First-principles data

gaseous OsCl4, name: osmium tetrachloride by ωB97M-V//ωB97X-D3(BJ) (remark: a ground state's spin is unsure) => electronic energy difference (singlet minus quintet) 0.03 eV, spin-state splitting E_triplet − E_quintet (no ZPE) 0.26 eV
gaseous RuF4, name: ruthenium tetrafluoride by ωB97M-V//ωB97X-D3(BJ) => electronic energy difference (singlet minus quintet) 0.40 eV, spin-state splitting E_triplet − E_quintet (no ZPE) 0.45 eV
gaseous IrCl2⁺, quintet, cation of: iridium dichloride by PBE0-D3(BJ)//ωB97X-D3(BJ) (remark: the singlet is spin-contaminated, so the true gap may differ much) => electronic energy difference (singlet minus quintet) 0.52 eV
gaseous Mo(EtCp)H2⁻, quintet, anion of: (ethylcyclopentadienyl)dihydridomolybdenum by PBE0-D3(BJ)//ωB97X-D3(BJ) (remark: the singlet is spin-contaminated, so the true gap may differ much; a ground state's spin is unsure) => electronic energy difference (singlet minus quintet) 0.37 eV